Simulation summary

| formula | space group | system | theory | remark | result | experiment |
|---|---|---|---|---|---|---|
| Mg3V2O8 | Cmce | - | DD-RSH-CAM | - | computed largest eigenvalue gap in the neighborhood of the Fermi level 6.958 eV; computed E_gap (HOMO-LUMO) 6.958 eV | optical gap 3.85 eV (fundamental absorption boundary, optical absorption) |
| Rh4MnTi5(110) slab | P4/mmm | slab thickness = 4.2 Å | r2SCAN | - | avg. NN distance r_NN 2.488 angstrom; geometric slab thickness excluding atomic radii 2.217 angstrom; shortest interatomic distance 2.383 angstrom | - |
| RuCuBr6 | C2/m | 2D form, layer number N = 1 | LDA | - | net magnetic moment μ 0.2 μB/atom | - |
| RuMnScSi2(100) slab | I-4m2 | slab thickness = 3.9 Å | HSEsol | doubtful: it includes the strain energy of another functional's geometry | surface formation energy 1.9 J/m² | - |
| Sr2RhGa | R3m | - | MACE-MPA-0 (machine-learned potential) | - | formation energy per atom -0.5 eV atom⁻¹ | - |
| V2MgCa2O8 | R-3m | - | PBEsol | - | median photon energy of the optical transitions 6.874 eV | - |
| Ni2PtPdCo2Fe6 | Cm | - | r2SCAN | - | electronic DOS in a window of about ±0.4 eV centered on the Fermi energy 0.762 states/eV per atom; spin polarization around the Fermi energy -65.64 %; largest single-site spin moment (m_max) 3.013 Bohr magnetons | - |
| AuK2Cs3As2(11-20) slab | R-3m | slab thickness = 8.9 Å | r2SCAN | - | computed energy band gap 0.3 eV | - |
| Sn3In(0001) slab | P63/mmc | slab thickness = 10.9 Å | WC | - | surface formation energy 0.5 J/m² | - |
| NbFePbBaO6 | F-43m | - | LDA | - | net magnetic moment μ 0.5 μB/atom | - |
| IrCaO3 | Cmcm | point defect S_O (4-fold site), on 1 of 18 sublattice sites | r2SCAN | - | a 3.181 angstrom; b-axis length 9.916 angstrom; c lattice constant 7.442 angstrom; average distance from the dopant site to its 2 nearest neighbors 2.126 angstrom; atomic volume change ΔΩ/Ω_0 4.261 % | - |
| L12 CrPt3 | Pm-3m | - | PBEsol+DMFT | - | largest lasting magnetic moment of any d shell in the paramagnetic regime 3.355 Bohr magnetons; instantaneous d-shell moment (maximum over sites) 3.637 Bohr magnetons | - |
| Al3IrHf3Si2(10-10) slab | P-62m | slab thickness = 11.3 Å | optB88-vdW | - | electronic DOS in a window of about ±0.2 eV centered on the Fermi energy 0.550 states/eV per atom | - |
| TiHfN(11-20) slab | P3m1 | slab thickness = 9.3 Å | HSE06 | doubtful: it includes the strain energy of another functional's geometry | surface formation energy 2.3 J/m² | - |
| KInP | P-1 | - | r2SCAN+D3(BJ) | - | volume per atom 28 A^3/atom | - |
| FePSe | P21/c | (001) surface, 10.6 Å film | LDA | - | CBM depth below vacuum 5.3 eV | - |
| Ir2FeMg | P4/mmm | - | LDA | - | electronic DOS in a window of about ±0.4 eV centered on the Fermi energy 0.934 states/eV per atom; largest single-site spin moment (m_max) 1.948 Bohr magnetons | - |
| Sn2Ge2STe3 | R3m | neutral point defect V_Te (next to 6 Ge), vs. pure elements, 32 atoms/cell | r2SCAN | - | formation energy E_f 2.2 eV | - |
| CoTa2 | I4/mcm | point defect Pb_Co, on 1 of 8 sublattice sites | HISS | - | electronic DOS in a window of about ±0.4 eV centered on the Fermi energy 0.486 states/eV per atom | - |
| BaZn2Ga6 | P4/mmm | Li substituting for Ga (10-fold site), 1 in 24 | SOGGA | doubtful: it includes the strain energy of another functional's geometry | substitutional energy -0.7 eV | - |
| Co2RhNiMg4Sb4 | I222 | - | HSE06 | doubtful: it includes the strain energy of another functional's geometry | enthalpy of mixing ΔH_mix from the Ibam end members Mg2RhCoSb2 and Mg2NiCoSb2 -7.795 meV atom⁻¹ | - |
| Ga3Co4Hf2(010) slab | C2/m | slab thickness = 8.6 Å | PBEsol | - | avg. NN distance r_NN 2.438 angstrom; geometric slab thickness excluding atomic radii 6.981 angstrom; shortest interatomic distance 2.398 angstrom | - |
| AgCuPd3Sb | Pm | - | HSE06 | - | volume per atom 16 A^3/atom | - |
| GeSi2N4 | P21/m | point defect Ga_Si (site 2 of 2), 12.5% Ga doping | r2SCAN | - | a 7.811 angstrom; b-axis length 2.981 angstrom; c lattice constant 7.847 angstrom; average distance from the dopant site to its 4 nearest neighbors 1.880 angstrom; atomic volume change ΔΩ/Ω_0 2.407 % | - |
| Ag6Au2Mn(001) slab | C2/m | slab thickness = 18.1 Å | SevenNet-l3i5 (machine-learned potential) | - | surface formation energy 0.8 J/m² | - |
| Sn2AuPd9 | P4/mmm | - | rev-vdW-DF2 | - | electronic DOS in a window of about ±0.4 eV centered on the Fermi energy 0.814 states/eV per atom | - |
| Ir5Ta3 | Cmmm | neutral point defect V_Ta (next to 10 Ir and 2 Ta), simulation box of 32 atoms | PBEsol | - | electronic DOS in a window of about ±0.4 eV centered on the Fermi energy 0.657 states/eV per atom | - |
| Y2Ir4GeSi3 | P-4m2 | neutral B interstitial, 30-atom cell | r2SCAN | - | electronic DOS in a window of about ±0.4 eV centered on the Fermi energy 0.364 states/eV per atom | - |
| Cu3Ni2Pt(010) slab | Cm | slab thickness = 3.9 Å | vdW-DF-C09 | - | vacuum work function 4.5 eV | - |
| SrPo(110) slab | Fm-3m | slab thickness = 11.9 Å | PBEsol | - | surface formation energy 0.6 J/m² | - |
| AlCu4Sc5 | P4/mmm | - | r2SCAN+D3(BJ)-ATM | - | formation energy per atom -0.3 eV atom⁻¹ | - |
| Zn2Be2Te3S | Cm | - | PET-MAD-S 1.6 (machine-learned potential) | - | G_H 31.48 GPa; E_VRH 79.44 GPa; highest Gamma-point phonon wavenumber of the calculated cell 486.6 cm^-1; enthalpy of mixing ΔH_mix from the R3m end members BeZnTe2 and BeZnS2 83.89 meV atom⁻¹; polycrystalline Poisson's ratio ν (Hill average) 0.262; longitudinal acoustic velocity (polycrystalline average) 4.411 km/s | - |